DFT results

Ni3Pd3Fe2 (Pm), +0.75% biaxial strain in the (001) plane; PET-OMat-S (machine-learned potential); E_strained − E_unstrained: 1.349 meV per atom; average in-plane stress (tensile positive): 2.202 GPa
Sn2LaKO6 (I-42m), +1% biaxial strain in the (001) plane; DFT (PBEsol); E_strained − E_unstrained: 2.000 meV per atom; average in-plane stress (tensile positive): 2.626 GPa
ScSb3Se6 (R-3m), +1% biaxial strain in the (0001) plane; r²SCAN+rVV10; E_strained − E_unstrained: 1.648 meV per atom; average in-plane stress (tensile positive): 1.016 GPa
Al3In3Se2Te4 (Cm), +1% biaxial strain in the (001) plane, other dimensions held; rev-vdW-DF2; E_strained − E_unstrained: 1.140 meV per atom; average in-plane stress (tensile positive): 0.572 GPa
SiO2 (Ia-3d), -1.5% biaxial strain in the (111) plane; DFT (r2SCAN); E_strained − E_unstrained: 2.269 meV per atom; average in-plane stress (tensile positive): -1.310 GPa
HgPb3Se2Te2 (Cmmm), -2.4% biaxial strain in the (010) plane; SevenNet-l3i5 (machine-learned potential); E_strained − E_unstrained: 14.16 meV per atom; average in-plane stress (tensile positive): -3.221 GPa
Sr4Te3S (Pm-3m), +1% uniaxial strain along [001]; DFT (r2SCAN); E_strained − E_unstrained: 0.883 meV per atom; uniaxial stress (+ tensile, − compressive): 0.801 GPa
Ge3Sn2SeTe4 (Imm2), +2% biaxial strain in the (001) plane; DFT (PBEsol); E_strained − E_unstrained: 6.897 meV per atom; average in-plane stress (tensile positive): 2.045 GPa
PtAgCuAl (Pmmm), +0.75% shear strain between [010] and [100]; EAM (force field) (remark: doubtful: it relaxed to a cell whose proportions differ from the given one's by over 8%); E_strained − E_unstrained: 0.182 meV per atom; τ_shear: 0.532 GPa
CrBaO4 (I41/a), -1.5% uniaxial strain along [100], other dimensions held; DFT (PBEsol); E_strained − E_unstrained: 1.378 meV per atom; uniaxial stress (+ tensile, − compressive): -1.558 GPa
GaCa2BaO4F (I4/mcm), -1% biaxial strain in the (001) plane; DFT (PBEsol); E_strained − E_unstrained: 2.099 meV per atom; average in-plane stress (tensile positive): -2.221 GPa
SnAl2ZnN4 (Pm), +2% biaxial strain in the (001) plane; DFT (r2SCAN); E_strained − E_unstrained: 10.24 meV per atom; average in-plane stress (tensile positive): 6.932 GPa
alpha-PbO2 (Pbcn), -1.6% uniaxial strain along [001]; PET-OMAD-S (machine-learned potential); E_strained − E_unstrained: 1.322 meV per atom; uniaxial stress (+ tensile, − compressive): -1.932 GPa
TaWMo3 (Cm), -2.4% biaxial strain in the (001) plane; EAM (force field); E_strained − E_unstrained: 26.08 meV per atom; average in-plane stress (tensile positive): -10.92 GPa
ZrHfMg2N4 (P2/m), +1% biaxial strain in the (001) plane; PET-OMAD-S+D3(BJ) (machine-learned potential); E_strained − E_unstrained: 2.989 meV per atom; average in-plane stress (tensile positive): 4.333 GPa
Ga3InTi2Dy (Fmm2), +1.8% shear strain between [001] and [010]; DFT (PBEsol) (remark: doubtful: the cells may be in different spin or electronic states, so their differences needn't come from the stated change); E_strained − E_unstrained: -0.968 meV per atom
rock-salt NiO, -0.8% biaxial strain in the (001) plane; rigid-ion Morse (force field) (remark: not the ground state); E_strained − E_unstrained: 1.467 meV per atom; average in-plane stress (tensile positive): -3.268 GPa
PbFI, sheet, +1% uniaxial strain in its plane, at right angles to a shortest lattice vector; DFT (LDA); E_strained − E_unstrained: 0.428 meV per atom; uniaxial membrane stress (negative in compression): 0.482 N/m
PtTi3 (Pm-3n), +2.25% shear strain between [110] and [001]; PET-OMAD-S (machine-learned potential); E_strained − E_unstrained: 1.884 meV per atom; τ_shear: 1.725 GPa
AgF2H (R-3m), +1% biaxial strain in the (0001) plane; rSCAN; E_strained − E_unstrained: 0.046 meV per atom; average in-plane stress (tensile positive): 0.166 GPa
Ca2B2SiO7 (P-421m), -2% uniaxial strain along [100]; DFT (r2SCAN); E_strained − E_unstrained: 3.664 meV per atom; uniaxial stress (+ tensile, − compressive): -5.481 GPa
Li7Mn5O12 (P2/m), -3% biaxial strain in the (100) plane, other dimensions held; DFT (PBEsol) (remark: doubtful); E_strained − E_unstrained: 16.31 meV per atom
Y2Pt6Al (C2/m), +1.5% biaxial strain in the (001) plane, other dimensions held; PET-OMat-S (machine-learned potential); E_strained − E_unstrained: 8.997 meV per atom; average in-plane stress (tensile positive): 5.056 GPa
In5Br4I (C2/m), +2.4% shear strain between [001] and [010]; DFT (PBEsol); E_strained − E_unstrained: 0.836 meV per atom; τ_shear: 0.345 GPa
FeGe2 (I4/mcm), +3% shear strain between [110] and [001]; DFT (r2SCAN) (remark: doubtful); E_strained − E_unstrained: 2.134 meV per atom; τ_shear: 1.526 GPa
Cu11Ir (P-62m), -1.5% biaxial strain in the (11-20) plane; PET-OMat-S (machine-learned potential); E_strained − E_unstrained: 4.020 meV per atom; average in-plane stress (tensile positive): -3.608 GPa
HfMn2As2 (I4/mmm), -0.5% biaxial strain in the (110) plane; PET-OMat-S (machine-learned potential); E_strained − E_unstrained: 0.537 meV per atom; average in-plane stress (tensile positive): -1.191 GPa
AgAu6Nb (C2/m), -2.4% uniaxial strain along [001]; PET-MAD-S 1.6 (machine-learned potential); E_strained − E_unstrained: 1.503 meV per atom; uniaxial stress (+ tensile, − compressive): -1.048 GPa
AgAu8 (I4/mmm), +1% uniaxial strain along [110]; DFT (PBEsol) (remark: doubtful: the k-mesh, or the interpolation on it, may be too coarse); E_strained − E_unstrained: 0.858 meV per atom; uniaxial stress (+ tensile, − compressive): 1.596 GPa
PbLa2I2 (R-3m), +0.5% biaxial strain in the (001) plane; PET-OMat-S+D3(BJ) (machine-learned potential); E_strained − E_unstrained: 0.220 meV per atom; average in-plane stress (tensile positive): 0.179 GPa
AlGa3PAs3 (P3m1), -1% biaxial strain in the (10-10) plane; CHGNet 0.3.0 (machine-learned potential); E_strained − E_unstrained: 0.833 meV per atom; average in-plane stress (tensile positive): -0.550 GPa
AgCr4MnSe8 (F-43m), -0.8% biaxial strain in the (001) plane; PET-OMat-S (machine-learned potential); E_strained − E_unstrained: 0.612 meV per atom; average in-plane stress (tensile positive): -0.605 GPa